Calculated properties

Calculations on the etch step (*Ge)2GeCl2 + Cl(g) → (*Ge)GeCl3 + *Ge• (Cl• breaking the Ge-Ge back bond; once the site has reacted with 1 Cl2) on Ge(100)-(2×1) passivated with one Cl per dimer atom (two per dimer) (1.28 nm² supercell) with RPBE//r2SCAN+rVV10 (remark: not checked against measurements; includes the strain of a crowded layer; the path was followed in a higher electronic state; without the halogen atom's spin-orbit coupling) yield a reaction energy (from the separated reactants to the product) of -1.73 eV.